When aqueous-phase Ga–N bond scission by HF + H3O⁺ in the GaN model cluster Ga(OH)F(H2O)-NHGa(OH)2(H2O) (3 additional explicit water molecules, 1 M preassociated etchant, incoming ligand binds to the metal first) is calculated with ωB97M-V/C-PCM//B3LYP-D4 (remark: this method missed its lab check; in ωB97M-V/SMD it lies below a neighboring minimum, so is no barrier from that side; includes the metal's uptake of water; the metal may hold too few waters; forms with a further bridge, which can be much lower, were left out), the relative Gibbs energy of TS1 (Ga-F formation, 25 °C, separated reactants taken as zero) is -48.8 kJ mol⁻¹.
We ran HSE06 ΔSCF on r2SCAN geometries on a Ge substitutional on La in A-lanthanum(III) oxide (charge -3, atom: O with 3 La at 2.28 to 2.33 Å, 2.5 Å from the defect) (remark: such values missed their lab check) and found that its O 1s core-level shift relative to the same site in the perfect crystal is -0.82 eV and its O 1s BE shift referenced to the mean over O sites in the pristine host is -0.68 eV.
When an O atom (bonded to 4 In; 2.56 Å from the defect) at an O vacancy holding one H (charge +1; as H on metal; the missing O was bonded to 4 In; nearest metals In at 1.9 Å, In at 2.1 Å, In at 2.4 Å, In at 2.6 Å and In at 3.3 Å) in amorphous indium-zinc oxide (2:1 In:Zn) is calculated with r²SCAN (remark: not checked against measurements; a learned potential made the glass; without the cell's charged background, about 0.2 eV higher per unit of positive charge; with the core hole its sign may differ), the initial-state contribution to the O 1s binding energy shift from the average over O atoms in the defect-free film is -0.13 eV and the change in the atom's initial-state O 1s binding energy on introducing the defect is 0.35 eV.
We ran r²SCAN on a Co substitutional on Zn in MgZn7Se8 in F-43m (atomically ordered alloy, substitution at the 4b Wyckoff site, 4 neighbouring Se atoms, average site–Se distance 2.47 Å) and found that its number of unpaired electrons in the 0 charge state is 3, its number of unpaired electrons in the -1 charge state is 2, its local magnetic moment on the Co atom in charge state 0, within its PAW sphere is 2.44 μB and its local magnetic moment on the Co atom in charge state -1, within its PAW sphere is 1.88 μB.
When Al on Ge's site next to Ga on Ge's site in diamond-cubic Ge in Fd-3m (net spin 1 μB at charge -1 and 0 μB at charge -2) is calculated with HISS (remark: the pair isn't bound at some charges; such values missed their lab check), the effective harmonic phonon energy of the q = -1 potential energy curve in the -1/-2 configuration coordinate diagram is 18 meV, the Franck–Condon shift d_FC in charge state -2, from the geometry of charge state -1 is 0.22 eV, the HR factor, q = -2, starting at the q = -1 geometry is 10, the effective harmonic phonon energy of the q = -2 potential energy curve in the -1/-2 configuration coordinate diagram is 22 meV and the 0 K emission peak width (FWHM) for capture of a CBM electron by the -1 charge state is 0.16 eV.
When the reaction Sn-O + H2 → Sn-H + H-O of one molecule with one Sn-O bond in amorphous-phase ZnSnO3 (site: one bond selected for low TS energy, length: 2.11 Å, attacked Sn neighbours: 6 O, leaving O neighbours: 1 Zn + 2 Sn, angles to the bond at O: 116°, 133°) is calculated with r2SCAN+rVV10 (remark: a learned potential made the glass; other bonds change too; reducing the cations instead may be far more favourable; the molecule falls apart with no barrier; includes a lasting rearrangement of the glass), the ZPE correction to the reaction energy (from the gas-phase molecule and pristine glass) is 0.25 eV.
We ran r2SCAN on r2SCAN+rVV10 geometries on the reaction Ge-O + HBr → Ge-Br + H-O of one molecule with one Ge-O bond in amorphous-phase GeO2 (on average for 3 bonds taken as representative) (remark: the same calculation in r2SCAN+rVV10 missed its lab check on reaction energies; a learned potential made the glass; at some sites the attacked bond doesn't fully break) and found that its E(product) − E(empty glass) − E(free molecule) is 0.63 eV.
We ran B2GP-PLYP-D3(BJ)//ωB97X-D3(BJ) on the gas-phase dissociation MgCp(SiH3) → Mg(SiH3) + Cp (remark: not checked against measurements) and found that its D_0 is 3.65 eV.
When a Zn atom (bonded to 5 O; 3.70 Å from the defect) at an O vacancy with one H 3.9 Å away (charge -1; as H on metal; the missing O was bonded to 1 In and 3 Zn; the metals nearest to the vacant site are Zn at 1.5 Å, Zn at 1.7 Å, Zn at 1.8 Å, Zn at 2.6 Å and Zn at 2.9 Å) in amorphous indium-zinc oxide (1:3 In:Zn) is calculated with HSE06 on r2SCAN geometries (remark: such values missed their lab check; a learned potential made the glass; metals trap two of the electrons, and in HSE06 such forms are almost never as stable as charge +1), the electric quadrupole interaction constant C_Q(⁶⁷Zn) is 18.2 MHz.
When a C atom (in C12H21O5Ti; bonded to 3 H and C; C-C 1.49 Å) of the adsorbed product of the step O-Ti(C5Me5)(OMe)2* + O3 → O-Ti(OMe)2(C5Me5O3)* (earlier: Ti(C5Me5)(OMe)3 binds at O-H and loses OMe as MeOH) on α-cristobalite SiO2 (101) with silanol number α_OH = 4.9 nm⁻² (single silanols) (adsorption density 0.61 nm⁻²) is calculated with r2SCAN+rVV10 (remark: the product may have lower forms), the minimum bond distance r_min(C–H) is 1.09 angstrom, the longest C–H bond length is 1.10 angstrom and the height above the topmost non-hydrogen atom of the adsorbate-free surface is 4.6 angstrom.
When the band of the C-C stretch of CH3 bonded to C (mixed with the N-C stretch of CH2 bonded to C and N; rock of CH3 bonded to C; the lower in wavenumber of 2 such; 3 modes per cell) at the reacting site after the step N-H* + Hf(NEtMe)4 → N-Hf(NEtMe)3* + HNEtMe on NH2/H-terminated AlN(10-10) (one NH2 on each surface Al, one H on each surface N) (simulation cell of 0.9 nm²) is calculated with rev-vdW-DF2 (remark: the product may have lower forms), the d_avg of the bonds involved in the stretching mode is 1.532 angstrom.
We ran ωB97M-V/SMD//B3LYP-D4 on In-O bond breaking in In(OH)2(H2O)-OSn(OH)3 by aqueous HF2⁻, as a cluster model of an oxide of In, Ga, Zn or Sn (IGZO, ITO and the like) (explicit solvation by 3 further H2O, 1 mol dm⁻³ etchant, mechanism in which the metal first coordinates the new ligand) (remark: this method missed its lab check; includes the metal's uptake of water; the metal may hold too few waters; forms with a further bridge, which can be much lower, were left out) and found that its electronic energy ΔE of transition state 1 (hydrogen transfer and In–F bond formation) referenced to the free reactants is -149.1 kJ mol⁻¹, its electronic energy of the second transition state relative to the separated reactants (In-F forms and In-O breaks) is -177.5 kJ/mol and its electronic energy of the second intermediate (bond intact, new non-water ligand on the metal) relative to separated reactants is -230.2 kJ mol⁻¹.